Simulation summary

Task: estimate the r²SCAN+rVV10 result for 2D NbOCl₂ (monolayer, NbOI₂ prototype) (in a form with the cell's two metals shifted opposite ways, on the polar form's lattice) (remark: not checked against measurements).
Answer: energy referenced to the polar configuration 9.00 meV per 8-atom cell

Q: What does DFT (PBEsol) give for monolayer NbOI₂ in the NbOI₂-type structure (strain: -4% biaxial, structure: nonpolar, lattice: as in the polar phase) (remark: not checked against measurements; it has no polar well)?
A: The energy referenced to the polar configuration is 0.0 meV per 8-atom cell.